{"compound": "BaGa2As2", "space_group": "P21/c", "system": "(010) surface, 19.7 Å film", "method": "BLYP+D3", "ionization energy [eV]": 3.0}
{"compound": "orthorhombic AgMo4", "space_group": "Fmmm, No. 69", "system": "(010) slab, 8.8-Å-thick slab", "method": "EAM (force field)", "γ_surf [J/m²]": 1.8}
{"compound": "rhombohedral Cu2PBr", "space_group": "R3m, No. 160", "system": "(11-20) slab, 5.5-Å-thick slab", "method": "PBE", "remark": "doubtful: the cells may differ in a second way, such as a distortion that only some of them made, so their differences needn't come from the stated change", "mean nearest-neighbor separation [Å]": 2.263, "slab thickness d between the centres of the outermost atoms [Å]": 4.496, "minimum distance between any two atoms [Å]": 2.122}
{"compound": "monoclinic ordered Sn0.2Si0.4Ge0.4", "space_group": "Cm, No. 8", "method": "GFN1-xTB (tight binding)", "cell volume per atom [A^3/atom]": 25}
{"compound": "MgS", "space_group": "P63mc", "system": "neutral Mg vacancy (site 2 of 4), 48-atom cell", "method": "PBEsol", "total spin magnetic moment of the cell [μB]": 2, "maximum local spin moment [μB]": 0.320}
{"compound": "Ca2Au2Pb", "space_group": "P4/mbm", "system": "(100) surface, 11.9 Å film", "method": "LDA", "remark": "doubtful", "density of states within about 0.2 eV of the Fermi energy [states/eV per atom]": 0.464}
{"compound": "InGa3Se4", "space_group": "P3m1", "system": "Bi substituting for Se (site 3 of 4), 1 in 16", "method": "r²SCAN+D3(BJ)", "remark": "doubtful: it includes the strain energy of another functional's geometry", "ΔE_sub [eV]": 2.3}
{"compound": "beta-AlCuO2", "system": "(100) slab, 5.2-Å-thick slab", "method": "PBEsol", "mean nearest-neighbor separation [Å]": 1.812, "slab thickness d between the centres of the outermost atoms [Å]": 3.096, "minimum distance between any two atoms [Å]": 1.757}